First-principles data

glassy Hf₁₃.₉Al₁₂.₅Si₁₀.₃O₅₅.₇N₇.₆ by r2SCAN (remark: a learned potential made the glass) → static dielectric constant 11.540
glassy Al₁₅.₈Zn₁₃.₈Sn₁₁O₅₉.₄ by r2SCAN (remark: a learned potential made the glass) → static dielectric constant 11.813
glassy germanium-selenium-sulfur (38 at.% Ge, 29 at.% Se and 33 at.% S) by r2SCAN (remark: a learned potential made the glass) → static dielectric constant 9.334
amorphous Al53Ba22Hf13Sr12 oxide by r2SCAN (remark: a learned potential made the glass) → static dielectric constant 11.864
amorphous Ta59Zr41 oxide by r2SCAN (remark: a learned potential made the glass) → static dielectric constant 19.971
glassy In₃₃.₉Si₃.₂Mg₂.₈O₆₀.₁ by r2SCAN (remark: a learned potential made the glass) → static dielectric constant 14.566
amorphous Si79Mg21 oxynitride with 47% N by r2SCAN (remark: a learned potential made the glass) → static dielectric constant 7.379
amorphous Ti85Ge10Si5 oxide by r2SCAN (remark: a learned potential made the glass) → static dielectric constant 24.049